Compound, System, Theory, Remark, Result
wurtzite AlN with Zn on 8.33% of the cation sites and Zr on 8.33% of the cation sites, "(0001) film at -3% biaxial strain, one quasi-random Al40Zn4Zr4N48 cell", HSE06 on r²SCAN+rVV10 geometries, this method missed its lab check, calculated band gap (counting any defect levels) 3.50 eV
polar o-Hf0.5Zr0.5O2 co-doped with cation-site Nb (12.5%) and anion-site N (6.25%), "stress-free, one quasi-random Hf14Zr14Nb4O60N4 cell, uniform polarization reversal through the tetragonal structure", HSE06 on r²SCAN+rVV10 geometries, the tetragonal structure is distorted, calculated band gap (at the transition state) 3.89 eV
polar o-Hf0.5Zr0.5O2 with 6.25% of the cations replaced by Al and 1.56% of the O sites left vacant as compensation, "(111) film at +2% biaxial strain, one quasi-random Hf15Zr15Al2O63 cell, uniform polarization reversal with oxygen crossing the cation planes, through Pbcm", HSE06 on r²SCAN+rVV10 geometries, -, calculated band gap (at the transition state) 5.00 eV
(10-10)-plane 180° domain wall of wz-ZnSe, "the zigzag inversion boundary IDB*, at -3% biaxial strain across the polar axis", HSE06 on r²SCAN+rVV10 geometries, not checked against measurements; small changes of the gap are unreliable, "calculated band gap (of a single domain, on the supercell's k-mesh) 2.36 eV; calculated band gap (with the walls, on the supercell's k-mesh) 2.43 eV; VBM shift relative to a single domain -0.02 eV; CBM shift with respect to the single domain 0.05 eV"